{"formula": "P21/c ZrO₂ with 6.25% of the cations replaced by Al and 3.12% by W", "case": "unstressed, disorder represented by a single Zr₂₉Al₂WO₆₄ quasirandom cell", "xc": "HSE06 on r2SCAN+rVV10 geometries", "remark": "not checked against measurements", "energy relative to the polar orthorhombic Pca2_1 phase [meV per formula unit]": -53.2}
{"formula": "substitutional Ge_(1−x)Zn_x (Fd-3m, x = 3.12%, [Zn] = 1.4×10²¹ cm⁻³)", "case": "neutral dopants arranged periodically, fixed undoped r2SCAN cell, without spin-orbit interaction, Ec evaluated at L", "xc": "HSE06 on r2SCAN geometries", "remark": "this method missed its lab check", "optical bandgap increase of the undoped host with as many holes in a homogeneous neutralizing background [eV]": 1.225, "optical effective mass of the undoped host with the same number of holes in a jellium background [mₑ]": 0.357, "unscreened plasma energy Ep of the host crystal with the same hole density compensated by jellium instead of dopant ions [eV]": 3.25}
{"formula": "monolayer PtSSe on monolayer PtSe₂, Se-Pt-S from the bottom, in AbC AbC stacking", "case": "registry given bottom first, anions in caps, strained to a shared lattice constant a", "xc": "HSE06 on r2SCAN+rVV10 geometries", "remark": "not checked against measurements", "E_VBM − E_vac (top-side vacuum, k at 0.24 of Γ→K) [eV]": -6.408, "layer 1 character of the valence-band maximum (bottom layer = 1) [%]": 55, "layer 2 character of the valence-band maximum (bottom layer = 1) [%]": 45, "conduction band edge position Ec relative to the upper vacuum level, at 0.50 of the way from the zone center to M [eV]": -5.043, "layer-projected weight of the conduction band minimum (CBM) on layer 1 from the bottom [%]": 56, "layer-projected weight of the conduction band minimum (CBM) on layer 2 from the bottom [%]": 44}
{"formula": "CH₃O* → HCHO* + H* step on the (001) face of Al/Cu-terminated η2-CuAl, indexed with b < c < a", "xc": "rev-vdW-DF2", "remark": "this method missed its lab check", "activation energy from the adsorbed reactant [eV]": 1.40}
{"formula": "the reaction NH3* + Br* → NH2* + HBr* on Sc/Si-terminated ScSi(010) (axes c < a < b)", "xc": "harmonic transition-state theory on RPBE//rev-vdW-DF2", "remark": "a lower minimum lies just before the saddle", "lg(kf/s⁻¹) at 200 °C, site-normalised, unit coverages": -13.9, "lg(kf/s⁻¹) at 300 °C, site-normalised, unit coverages": -9.3, "lg(kf/s⁻¹) at 400 °C, site-normalised, unit coverages": -6.1}
{"formula": "tausonite (strontium titanate)", "case": "Ir(Ti)", "xc": "DD-RSH-CAM", "remark": "spin-orbit coupling matters here, and is left out; less sure for a partly filled d or f shell; a charge may not be stable", "(+/0) charge transition level above the VBM [eV]": 2.08, "(+/0) charge transition level below the CBM [eV]": 2.19, "(0/-) charge transition level above the VBM [eV]": 2.27, "(0/-) charge transition level below the CBM [eV]": 2.00}
{"formula": "Al₂Ti", "sg": "Cmmm, no. 65", "case": "disorder due to antisite defects, degree of long-range order -0.01 on a scale from 0 (random) to 1 (ordered), ferromagnetic initial guess", "xc": "DFT-PBEsol", "remark": "relaxed without spin", "average local moment magnitude [μ_B]": 0.00, "maximum absolute atomic magnetic moment [μ_B]": 0.02}
{"formula": "oxygen vacancy with incorporated selenium near the interface between amorphous SiO₂ and the amorphous InGaZnO₄ beneath it", "case": "0.8 Å from interface 1 on the amorphous InGaZnO₄ side", "xc": "HISS", "remark": "one site in one model; a lower structure may be missing; includes a wider rearrangement of the stack; not checked against measurements", "passivation reaction energy (negative if exothermic) exchanging atoms with trigonal Se (Fermi level at mid-gap of amorphous InGaZnO4) [eV]": 0.84, "passivation reaction energy using H₂Se as the source and giving off H₂ (negative for exothermic), with EF at mid-gap of amorphous InGaZnO₄ [eV]": 0.87}
{"formula": "the reaction Rh(acac)(cod)* → Rh(cyclo[CH2CH2CHCHCH2CHCHCH])(acac)* + H* on Rh(111) precovered with 7.6 O per nm²", "case": "1.57 nm² cell, acac: acetylacetonate, cod: 1,5-cyclooctadiene", "xc": "optB88-vdW//rev-vdW-DF2", "remark": "the same calculation in rev-vdW-DF2 missed its lab check on clean surfaces' barriers; the layer has a lower arrangement that the search missed; the layer rearranges into a higher form than its reference, and a lower one may exist; the search may have missed a lower arrangement of the layer", "saddle-point energy with respect to the gaseous reactant [eV]": -0.19, "difference in gas-referenced transition-state energy between the covered and clean surfaces (covered − clean) [eV]": 1.66}
{"formula": "V_C near the polar-face nitrided SiO₂–4H-SiC interface", "case": "0.8 Å into the 4H-SiC from interface 2, the C face, (000-1), of 4H-SiC against nitrided SiO2, at a site bonded to 1 O + 3 Si", "xc": "TASK", "remark": "one site in one model; a metastable level in HSE06; the defect moves or rebonds away from this site; the same calculation in HSE06 missed its lab check", "position of the +2/+1 charge transition level relative to the valence-band maximum of 4H-SiC [eV]": 0.63}
{"formula": "MoP", "sg": "P-6m2", "case": "N trapped at a vacancy of Mo, N next to 3 P and 1 Mo", "xc": "r2SCAN+rVV10 on rescaled r2SCAN geometries", "remark": "not checked against measurements", "vacancy trapping energy of interstitial nitrogen neglecting zero-point energy (positive when trapping is favorable) [eV]": 0.99, "zero-point-corrected vacancy binding energy E_bind of interstitial N (ZPE from r2SCAN, positive when binding is favorable) [eV]": 1.02}
{"formula": "rutile germanium dioxide", "sg": "P4₂/mnm, no. 136", "case": "W(Ge), charge +1, spin 1/2, about D2h symmetry, nucleus: O with 3 Ge at 1.85 to 1.92 Å, 4.51 Å from the atom with the most spin, mean of 4 alike", "xc": "r2SCAN on HSE06 geometries", "remark": "in a test radical the isotropic part was over 25% off the all-electron value", "¹⁷O A_iso [MHz]": -2.20, "A_dip(¹⁷O) (A∥ = A_iso + 2A_dip) [MHz]": -0.59}
{"formula": "polar orthorhombic (Pca21) HfO₂ with Sc on 12.5% of the cation sites and compensating vacancies on 3.12% of the O sites", "case": "one Hf₂₈Sc₄O₆₂ quasi-random supercell as a single-domain (001) film, equibiaxial strain of 0%, Voigt axes set with 1 on the long axis and 3 on the polarization vector counted from the fluorite structure", "xc": "r2SCAN+rVV10", "remark": "not checked against measurements", "elastic constant C11 [GPa]": 380, "elastic constant C22 [GPa]": 399, "elastic constant C33 [GPa]": 397, "elastic constant C23 [GPa]": 132, "elastic constant C13 [GPa]": 115, "elastic constant C12 [GPa]": 150}
{"formula": "amorphous In-Zn oxide (In:Zn = 1:2)", "case": "Zn atom (bonded to 4 O; 2.89 Å from the defect) at an O vacancy holding one H (charge +1; as H on metal; the missing O was bonded to 3 Zn; nearest metals Zn at 1.7 Å, Zn at 1.8 Å, Zn at 2.7 Å, Zn at 2.9 Å and Zn at 3.2 Å)", "xc": "DFT-r2SCAN", "remark": "not checked against measurements; a learned potential made the glass; without the cell's charged background, about 0.2 eV higher per unit of positive charge; with the core hole its sign may differ", "Zn 1s binding energy shift without final-state effects, relative to the Zn average in the defect-free film [eV]": -0.01, "defect-induced initial-state shift in the Zn 1s binding energy of the same atom [eV]": 0.17}
{"formula": "hydroxylated α-cristobalite SiO₂(101) with 4.9 single silanols per nm²", "case": "reaction O-V(NMe2)3* + H2O → O-V(NMe2)2(OH)* + HNMe2 (co-reactant's ligand exchange; following O-H* + V(NMe2)4 → O-V(NMe2)3* + HNMe2; the grafted V is bonded to one O of the surface), surface supercell of 1.63 nm²", "xc": "r2SCAN+rVV10", "remark": "not checked against measurements; the reference surface isn't in its lowest form; the reference surface relaxed to a lower form", "adsorption energy of the reactant before it reacts (negative values mean binding) [eV]": -0.62, "energy change on going from the separated reactants to the separated products [eV]": -0.19, "reaction energy at the most stable site found, from separated reactants to separated products [eV]": -0.40, "reaction energy from separated reactants to adsorbed products, before desorption [eV]": -0.91, "energy cost of desorbing the gaseous product from the surface [eV]": 0.73}
{"formula": "Si(110) with one H on each top Si atom", "case": "etch step (*Si)(*SiH)2Si(OH) + OH(g) → (*SiH)2Si(OH)2 + *Si• (OH• breaking the Si-Si back bond), cell area 1.25 nm²", "xc": "HSE06-D3(BJ)//r2SCAN+rVV10", "remark": "not checked against measurements", "reaction energy referenced to the separated reactants [eV]": -2.41}